Formula, Symmetry, Case, Theory, Result
(110) MgHf4N5 surface, I4/m, 10.0 Å thick film, HSE06, calculated electronic band gap 0.00 eV
ZrTaSi, P4/nmm, -, PBEsol, density of states within about 0.4 eV of the Fermi energy 0.443 states/eV per atom
CsYZnTe3, Cmcm, "Ca substituting for Y, 1 in 6", r2SCAN, unit cell dimension a 4.372 angstrom; b-axis lattice constant 17.21 angstrom; cell parameter along the c axis 11.78 angstrom; average distance from the impurity site to the 6 nearest atoms 3.154 angstrom; relative change in volume per atom -0.060 %
TiPtAg, P2/m, -, PBEsol, unit cell dimension a 4.048 angstrom; b-axis lattice constant 3.922 angstrom; cell parameter along the c axis 6.285 angstrom; volumetric mass density 12.33 g/cm3; ⟨d_NN⟩ 2.723 angstrom; mean nearest-neighbour (NN) distance of platinum for a coordination number of 12 2.785 angstrom
(110) AuSn surface, Pnma, 9.9 Å thick film, HSE06, work function Φ 4.23 eV
PdPt9Al6, Cm, middle pair, EAM (force field), E_int of the pair (< 0 for attraction) -0.035 eV
(11-20) PdPbF6 surface, R-3m, 7.3 Å thick film, HSE12s, calculated electronic band gap 4.03 eV
CaMnFeGe2, I-4m2, -, PBEsol, calculated electronic band gap 0.00 eV
TaMo3W2Al2, I4mm, -, r2SCAN, K_0 220 GPa
ordered PtSe1.5Te0.5, -, "neutral platinum vacancy (next to 4 Se and 2 Te) in a sheet, 24-atom simulation cell, with respect to the elemental phases", rVV10, defect formation energy 2.33 eV
MnGa12, Im-3, -, MACE-MPA-0 (machine-learned potential), K_0 51 GPa
GaAl3As3Bi, R3m, -, PET-OMAD-S (machine-learned potential), heat of formation -0.23 eV per atom